Formula  System  Functional  Remark  Reaction barrier with respect to the adsorbed initial state [eV]  Transition-state energy relative to the separated reactants [eV]  Reverse barrier from the adsorbed products [eV]
amorphous SiO2 with a surface OH density of 4.1 nm⁻²  reaction (O)2SiHCl* + H2O → (O)2SiH(OH)* + HCl (co-reactant's ligand exchange; following O-H* + SiHCl3 → O-SiHCl2* + HCl and then O-H* + O-SiHCl2* → (O)2SiHCl* + HCl; the grafted Si is bonded to two O of the surface), 1.45 nm² cell  rev-vdW-DF2//r²SCAN+rVV10  r2SCAN+rVV10 missed its lab check on barriers; one patch of a glass that a learned potential made; the saddle may be that of another motion  0.80  0.25  0.70